DFT results

Q: What does r2SCAN give for As1 In3 P1 Sb1 (C222₁)?
A: The lowest optical phonon at the zone centre (negative if imaginary) is 47.20 cm⁻¹, the mean lattice thermal conductivity at 300 K is 13.21 W/(m K) and the mean lattice thermal conductivity at 300 K with a single isotope of each element is 13.24 W/(m K).